the reaction Si2H6* → SiH3SiH2* + H* on Co/Si-terminated CoSi(100) precovered with 0.6 iPr-dad per nm², 1.56 nm² cell, iPr-dad: 1,4-diisopropyl-1,4-diazabutadiene by harmonic transition-state theory on RPBE//rev-vdW-DF2 => log10 of the reverse rate coefficient in s⁻¹ per surface site at 300 °C, for unit coverages of the reacting species 7.0, log10 of the reactive sticking probability at 300 °C, assuming no blocking by the layer 0.0
beta-Ga2O3, indium-sulfur pair (In_Ga–S_O), charge +1, spin 1/2, on the O site with 3 Ga at a mean 1.91 Å and the Ga site with 6 O at a mean 2.00 Å, about C1 symmetry, nucleus: In with 5 O at 2.06 to 2.18 Å and 1 S at 2.53 Å, part of the defect, 2.53 Å from the atom with the most spin by r²SCAN on HSE06 geometries (remark: this charge is never the stable one) => e²Qq/h of ¹¹⁵In 103 MHz, spin-up minus spin-down electron count in the atom's Voronoi cell 0.036 electrons
bare (1-102) surface of α-Al2O3, Cl atom (bonded to Si, and to Al of the surface) of intact adsorbed SiMe3Cl, at a coverage of 0.82/nm² by HSE06 ΔSCF on r²SCAN+rVV10 geometries (remark: its lab check passed, but had no case like this; at best metastable, as a reacted form is lower) => Cl 2p3/2 core-level binding energy (CLBE, from the surface's pre-adsorption vacuum level, aligned to one measured peak) 205.51 eV
a single Hf adatom on monolayer 1T-ZrS2 by transition-state theory on PBEsol (remark: the same calculation in r2SCAN+rVV10 missed its lab check on barriers; the prefactor is assumed, and may be tenfold off) => single-path hopping rate in the most favourable direction at 25 °C 0.00013 s⁻¹, single-path hopping rate in the most favourable direction at 100 °C 0.36 s⁻¹, single-path hopping rate in the most favourable direction at 250 °C 3400 s⁻¹, single-path hopping rate in the most favourable direction at 400 °C 570000 s⁻¹